First-principles data

r2SCAN+rVV10 predicts that MoZrS4 (#187) (remark: doubtful: the average over energy may be far from the value at the Fermi level itself, and can even change the other way) has a density of states within about 0.4 eV of the Fermi level of 0.158 states/eV per atom. r2SCAN+rVV10 predicts that P substituting for S (site 2 of 3) in Zr2S3Se (P3m1) (1 in 12) (remark: doubtful) has a density of states within about 0.4 eV of the Fermi level of 0.263 states/eV per atom. LDA gives a Li dopant on a Ni site (Li_Ni) in SnAgNi2 (#225) (1 in 16) a density of states within about 0.4 eV of the Fermi level of 0.565 states/eV per atom. optB88-vdW gives neutral O in an interstitial position (O_i) in tantalum disilicide (#153) (27-atom cell) a density of states within about 0.4 eV of the Fermi level of 0.281 states/eV per atom.